Simulation summary

triclinic Sr4PdTi3O12 [#2], holes / r2SCAN + spin-orbit coupling (remark: The undoped crystal's own electrons and holes change the coefficient by 10 μV/K or more up to 10¹⁹ per cm³ at 900 K, and the second set's often at heavier doping and lower temperature too. Those values hang on the gap, and on giving electrons and holes the same relaxation time. r2SCAN usually makes a gap too narrow. HSE06 gives these bands a gap of 2.25 eV) / thermoelectric power at 300 K and a carrier density of 1e+18 cm⁻³: 753 μV/K / thermoelectric power at 300 K and a carrier density of 1e+19 cm⁻³: 555 μV/K / thermoelectric power at 300 K and a carrier density of 1e+20 cm⁻³: 355 μV/K / thermoelectric power at 300 K and a carrier density of 1e+21 cm⁻³: 152 μV/K
CrB-type TaB, electrons in the conduction band / HSE06 + spin-orbit coupling / thermoelectric power at 300 K and a carrier density of 1e+18 cm⁻³: -13 μV/K / thermoelectric power at 300 K and a carrier density of 1e+19 cm⁻³: -13 μV/K / thermoelectric power at 300 K and a carrier density of 1e+20 cm⁻³: -13 μV/K / thermoelectric power at 300 K and a carrier density of 1e+21 cm⁻³: -12 μV/K
rhombohedral SrCu4As2 [#166], electrons in the conduction band / r2SCAN + spin-orbit coupling (remark: The undoped crystal's own electrons and holes change the coefficient by 10 μV/K or more up to 10²¹ per cm³ at 300 K, up to 10²¹ at 600 K and up to 10²¹ at 900 K, and the second set's often at heavier doping and lower temperature too. Those values hang on the overlap, and on giving electrons and holes the same relaxation time. r2SCAN can close a real gap. HSE06 gives these bands no gap) / thermoelectric power at 300 K and a carrier density of 1e+18 cm⁻³: -13 μV/K / thermoelectric power at 300 K and a carrier density of 1e+19 cm⁻³: -13 μV/K / thermoelectric power at 300 K and a carrier density of 1e+20 cm⁻³: -13 μV/K / thermoelectric power at 300 K and a carrier density of 1e+21 cm⁻³: -9 μV/K
monoclinic LiBa2ReN4 [#11], holes / r2SCAN + spin-orbit coupling / thermoelectric power at 300 K and a carrier density of 1e+18 cm⁻³: 723 μV/K / thermoelectric power at 300 K and a carrier density of 1e+19 cm⁻³: 525 μV/K / thermoelectric power at 300 K and a carrier density of 1e+20 cm⁻³: 327 μV/K / thermoelectric power at 300 K and a carrier density of 1e+21 cm⁻³: 134 μV/K
Ti(CO3)2 [P21/c], electrons / r2SCAN + spin-orbit coupling / thermoelectric power at 300 K and a carrier density of 1e+18 cm⁻³: -496 μV/K / thermoelectric power at 300 K and a carrier density of 1e+19 cm⁻³: -300 μV/K / thermoelectric power at 300 K and a carrier density of 1e+20 cm⁻³: -126 μV/K / thermoelectric power at 300 K and a carrier density of 1e+21 cm⁻³: -39 μV/K
ZnSO4 [Pnma], electrons / HSE06 + spin-orbit coupling / thermoelectric power at 300 K and a carrier density of 1e+18 cm⁻³: -396 μV/K / thermoelectric power at 300 K and a carrier density of 1e+19 cm⁻³: -206 μV/K / thermoelectric power at 300 K and a carrier density of 1e+20 cm⁻³: -65 μV/K
triclinic C12H24MgO2 [#2], electrons in the conduction band / HSE06 + spin-orbit coupling / thermoelectric power at 300 K and a carrier density of 1e+18 cm⁻³: -659 μV/K / thermoelectric power at 300 K and a carrier density of 1e+19 cm⁻³: -461 μV/K / thermoelectric power at 300 K and a carrier density of 1e+20 cm⁻³: -266 μV/K / thermoelectric power at 300 K and a carrier density of 1e+21 cm⁻³: -93 μV/K
tetragonal CaCu2P2 [#139], holes / r2SCAN + spin-orbit coupling (remark: The undoped crystal's own electrons and holes change the coefficient by 10 μV/K or more up to 10²¹ per cm³ at 300 K, up to 10²¹ at 600 K and up to 10²¹ at 900 K, and the second set's often at heavier doping and lower temperature too. Those values, of which some even have their sign reversed, hang on the overlap, and on giving electrons and holes the same relaxation time. r2SCAN can close a real gap) / thermoelectric power at 300 K and a carrier density of 1e+18 cm⁻³: -10 μV/K / thermoelectric power at 300 K and a carrier density of 1e+19 cm⁻³: -10 μV/K / thermoelectric power at 300 K and a carrier density of 1e+20 cm⁻³: -9 μV/K / thermoelectric power at 300 K and a carrier density of 1e+21 cm⁻³: 0 μV/K